Calculated properties

DFT-PBEsol run on hexagonal Ta2Co3Si [P63/mmc] finished: heat of formation = -0.56 eV atom⁻¹
DFT-HSE06 run on In2Ga4PAs5 [P3m1] finished: heat of formation = -0.40 eV atom⁻¹
PET-MAD-S 1.6 (machine-learned potential) run on monoclinic Ba2Sc2Au2Te5Se [Pm] finished: heat of formation = -1.39 eV atom⁻¹
rVV10 run on monoclinic Sc2Sb2Se3Te3 [Cm] finished: heat of formation = -0.73 eV atom⁻¹
DFT-r2SCAN run on CeU3B3C5 [Pmm2] finished: heat of formation = -0.44 eV atom⁻¹
r2SCAN+rVV10 run on tetragonal Ag7Cu3 [P4/mmm] (remark: doubtful: it includes the strain energy of another functional's geometry) finished: heat of formation = 0.04 eV atom⁻¹
DFT (LDA) run on orthorhombic MnNiGe [Pnma] (remark: doubtful: it includes the strain energy of another functional's geometry) finished: heat of formation = -0.21 eV atom⁻¹
DFT-r2SCAN run on rhombohedral MgCrO3 [R-3] finished: heat of formation = -2.46 eV atom⁻¹
DFT (LDA) run on MoCu [P4/mmm] finished: heat of formation = 0.24 eV atom⁻¹
DFT-PBEsol run on monoclinic AgSbO2 [P21/m] finished: heat of formation = -0.87 eV atom⁻¹
DFT-PBEsol run on triclinic CaAsP2 [P-1] finished: heat of formation = -0.64 eV atom⁻¹
DFT-HSE06 run on hexagonal CaAg6Ga4 [P-6m2] finished: heat of formation = -0.13 eV atom⁻¹
rev-vdW-DF2 run on orthorhombic MgTeMoO6 [P21212] finished: heat of formation = -2.06 eV atom⁻¹
PET-OMat-S (machine-learned potential) run on monoclinic Hf4Zn2In5 [P2/m] finished: heat of formation = -0.17 eV atom⁻¹
DFT-PBEsol run on hexagonal Ca6AuSb2 [P-62m] finished: heat of formation = -0.80 eV atom⁻¹
DFT-r2SCAN run on monoclinic Ta2NbW5 [P2/m] finished: heat of formation = -0.07 eV atom⁻¹
DFT-r2SCAN run on rhombohedral InNbO3 [R-3], freestanding sheet, layer number N = 1 (remark: doubtful: it includes the strain energy of another functional's geometry) finished: heat of formation = -2.29 eV atom⁻¹
PET-OMat-S (machine-learned potential) run on trigonal Sc2MnRh3 [P-3m1] finished: heat of formation = -0.75 eV atom⁻¹
DFT-PBEsol run on hexagonal TiNb2N3 [P-6m2] finished: heat of formation = -1.42 eV atom⁻¹
PET-MAD-S 1.6 (machine-learned potential) run on orthorhombic Mg6Pd2AlGa [Pmm2] finished: heat of formation = -0.37 eV atom⁻¹
DFT-PBEsol run on Cd2Si2PAs3 [C2] finished: heat of formation = -0.12 eV atom⁻¹
r2SCAN+SOC run on monoclinic Sc6GeTe4S [C2/m] (remark: doubtful: it includes the strain energy of another functional's geometry) finished: heat of formation = -1.40 eV atom⁻¹
DFT-r2SCAN run on monoclinic Ba2SiSe3S2 [Cm] finished: heat of formation = -1.46 eV atom⁻¹
vdW-DF-cx run on tetragonal VIr3In2 [P4/mmm] (remark: doubtful: it includes the strain energy of another functional's geometry) finished: heat of formation = -0.19 eV atom⁻¹
DFT-PBEsol run on Rb2OsF6 [Fm-3m] finished: heat of formation = -2.25 eV atom⁻¹
OFR2 run on monoclinic Y5SiSe5 [C2/m] (remark: doubtful: it includes the strain energy of another functional's geometry) finished: heat of formation = -1.86 eV atom⁻¹
SOGGA run on Nb6WPt [I4/mmm] (remark: doubtful: it includes the strain energy of another functional's geometry) finished: heat of formation = -0.15 eV atom⁻¹
WC run on rhombohedral HgInPSe [R3m] (remark: doubtful: it includes the strain energy of another functional's geometry) finished: heat of formation = -0.26 eV atom⁻¹
rev-vdW-DF2 run on trigonal Ti6Ta2Mo [P-3] (remark: doubtful: it includes the strain energy of another functional's geometry) finished: heat of formation = 0.02 eV atom⁻¹
PET-OMat-S (machine-learned potential) run on tetragonal Fe5Co4 [I4/mmm] finished: heat of formation = -0.03 eV atom⁻¹
DFT-HSE06 run on tetragonal Zr2Pd2Cu2GaAl [P-4m2] finished: heat of formation = -0.68 eV atom⁻¹
DFT-HSE06 run on tetragonal BeCdSn2P4 [I-4] finished: heat of formation = -0.19 eV atom⁻¹